Simulation summary

Formula  Case  Theory  Remark  BDE(0 K) [eV]
I atom loss from gaseous TaI3 to form TaI2  -  ωB97M-V//ωB97X-D3(BJ)  not checked against measurements; a ground state's spin is unsure  3.31
the gas-phase dissociation Mo(NtBu)F2 → MoF2 + NtBu  -  B2GP-PLYP-D3(BJ)//ωB97X-D3(BJ)  not checked against measurements  5.17
gas-phase dissociation MoCp2(OMe)2 → MoCp(OMe)2 + Cp  -  r2SCAN-D4//ωB97X-D3(BJ)  not checked against measurements  2.27
the gas-phase dissociation NbBr3 → NbBr2 + Br  -  B2GP-PLYP-D3(BJ)//ωB97X-D3(BJ)  not checked against measurements  3.73
gas-phase dissociation Zr(OEt) → Zr + OEt  -  CCSD(T)//ωB97X-D3(BJ)  not checked against measurements; an atom's spin-orbit lowering may be too small; a structure keeps a stray imaginary mode  4.95
the gas-phase dissociation tBuNH2 → CH3C(CH2)(CH3)NH2 + H  parent molecule: tert-butylamine  B2GP-PLYP-D3(BJ)//ωB97X-D3(BJ)  not checked against measurements  4.23
gas-phase dissociation Se(NH2)(NEtMe) → Se(NH2) + NEtMe  -  B2GP-PLYP-D3(BJ)//ωB97X-D3(BJ)  not checked against measurements  1.91
gas-phase dissociation GeCl4(PMe3) → GeCl4 + PMe3  -  ωB97M-V//ωB97X-D3(BJ)  not checked against measurements  0.35
OCH2CF3 → CF3 + HCHO (gas phase)  parent molecule: 2,2,2-trifluoroethoxyl radical  ωB97M-V//ωB97X-D3(BJ)  not checked against measurements  0.90
gas-phase dissociation AlCl3(thf) → AlCl2(thf) + Cl  thf: tetrahydrofuran  PBE0-D3(BJ)//ωB97X-D3(BJ)  not checked against measurements  5.24
GeH2(OH) → GeH2 + OH (gas phase)  -  B2GP-PLYP-D3(BJ)//ωB97X-D3(BJ)  not checked against measurements  3.19
gas-phase dissociation HfCl4(py) → HfCl3(py) + Cl  py: pyridine  ωB97M-V//ωB97X-D3(BJ)  not checked against measurements  4.79
gas-phase dissociation TeCl(NMe2) → TeCl + NMe2  -  CCSD(T)//ωB97X-D3(BJ)  not checked against measurements  2.03
vapor-phase Ir(CO) splitting into one iridium atom and CO  -  CCSD(T)//ωB97X-D3(BJ)  not checked against measurements  2.70
gas-phase dissociation AsHEt → AsH + C2H5  -  ωB97M-V//ωB97X-D3(BJ)  not checked against measurements  2.39
the gas-phase dissociation TaO → Ta + O  -  CCSD(T)//ωB97X-D3(BJ)  not checked against measurements; some of this molecule's thresholds have a large triples correction; includes a large, rough spin-orbit shift; an atom's spin-orbit lowering may be too small  7.99
Br atom loss from gaseous GaHBr2 to form GaHBr  -  ωB97M-V//ωB97X-D3(BJ)  not checked against measurements  3.64
gas-phase dissociation Al(MeCp) → Al + MeCp  -  PBE0-D3(BJ)//ωB97X-D3(BJ)  not checked against measurements  3.87
Cl atom loss from gaseous RhCl2Br to form RhClBr  -  CCSD(T)//ωB97X-D3(BJ)  not checked against measurements; a ground state's spin is unsure  2.19
O atom loss from gaseous HCO to form CH  -  CCSD(T)//ωB97X-D3(BJ)  not checked against measurements  8.17
the gas-phase dissociation SnH2Cl2 → SnH2Cl + Cl  -  r2SCAN-D4//ωB97X-D3(BJ)  not checked against measurements  3.84
gas-phase dissociation Sn(OH)(Me-amd) → Sn(Me-amd) + OH  Me-amd: N,N'-dimethylacetamidinato  B2GP-PLYP-D3(BJ)//ωB97X-D3(BJ)  not checked against measurements  3.91
Cl atom loss from gaseous SiCl3(NCO) to form SiCl2(NCO)  -  CCSD(T)//ωB97X-D3(BJ)  not checked against measurements  4.77
GeF(OH) → GeF + OH (gas phase)  -  CCSD(T)//ωB97X-D3(BJ)  not checked against measurements  4.66